Calculated properties

RuFeLaBaO₆ (I-4) was studied in MACE-MPA-0 (machine-learned potential) (remark: without LO-TO splitting), where its top zone-centre optical mode equals 611 cm⁻¹.